At the DFT (PBE) level, tetragonal Nd2Ni2In (P4/mbm) shows a formation energy of -0.4 eV/atom.
At the PBE0 level, orthorhombic HfZrTi2O8 (C222) shows a calculated smallest direct gap of 4.464 eV.
At the LDA (VWN) level, PdNiAu2Sn4 (P-3m1) shows a density of states within about 0.2 eV of the Fermi level of 0.418 states/eV per atom.
At the DFT (PBEsol) level, cubic Al2Mo (Fm-3m) shows a density of 4.550 g/cm³, a mean distance to the nearest neighbour of 2.609 Å, a lattice constant a of 6.026 Å and a mean distance from the Mo site to its 8 nearest neighbours of 2.609 Å.